First-principles data

We ran PBEsol on CrHf2N4Ti (space group P2/m) (+3% (100) biaxial strain, out-of-plane dimension fixed) and found that its net magnetic moment is 0.18 μB per atom.

When CoFeHfNi (space group Pmm2) is calculated with WC, the net magnetic moment is 0.90 μB per atom.

When LaPdFeGe2 (space group F222) (-2.4% biaxial strain in the (001) plane, other dimensions held) is calculated with PBEsol, the net magnetic moment is 0.00 μB per atom.

We ran PBE+U on KCoInF6 (space group Imma) and found that its net magnetic moment is 0.33 μB per atom.

We ran r2SCAN on LiNbO3-type manganese titanate (under biaxial strain of -1.5% in the (0001) plane) and found that its net magnetic moment is 0.00 μB per atom.

When Ca2Mn2N (space group P4/mmm) (under biaxial strain of +1% in the (001) plane) is calculated with r2SCAN+rVV10, the net magnetic moment is 0.00 μB per atom.

When As2LiMnO7 (space group C2) is calculated with PBE+U, the net magnetic moment is 0.00 μB per atom.

We ran LDA on AgBiEu (space group P6_3/mmc) (under biaxial strain of +3% in the (0001) plane) and found that its net magnetic moment is 2.32 μB per atom.

When a 2D slab of O3PRu is calculated with PBEsol, the net magnetic moment is 0.18 μB per atom.

Measurements on Ni3Fe (Pm-3m) find a saturation moment per atom of 1.2 μB (Cu3Au type, 0 K, ordered state). When L12 Ni3Fe (space group Pm-3m) is calculated with revPBE, the net magnetic moment is 1.22 μB per atom.

We ran PBE on FeMnNi5Pd (space group Amm2) and found that its net magnetic moment is 1.22 μB per atom.

When Al2F6KMo (space group Fm-3m) (using the KMoTl2F6 cell parameters) is calculated with LDA, the net magnetic moment is 0.30 μB per atom.